compound	space group	theory	result
Ta₂NbRu	Fm3̄m, No. 225	DFT-PBEsol	elastic modulus C44 85.22 GPa; Poisson's ratio (Voigt–Reuss–Hill average) 0.316; aggregate compressional wave velocity VP 5.132 km s⁻¹; polycrystalline transverse sound velocity 2.660 km s⁻¹; Debye temperature from elastic wave velocities 349.9 K
Zn₂RuGa₃	R3̄m, No. 166	DFT-HSE06	electronic DOS in a window of about ±0.2 eV centered on the Fermi energy 0.208 states/eV per atom
CaLaZn₃In	P3m1, No. 156	DFT-HSE06	electronic DOS in a window of about ±0.2 eV centered on the Fermi energy 0.511 states/eV per atom; Voigt–Reuss–Hill shear modulus 25.84 GPa; VRH-averaged elastic modulus E 64.70 GPa; elastic modulus C11 96.28 GPa; elastic modulus C12 17.05 GPa; elastic modulus C13 32.71 GPa
La2Si2Te	R-3m	DFT (LDA)	volume 25.2 Å3/atom